Calculated properties

Task: estimate the SCAN result for BaPbZr$_2$O$_6$ (#38) (external pressure of 9 GPa).
Answer: hole mass (harmonic mean over directions) 1.599 m_e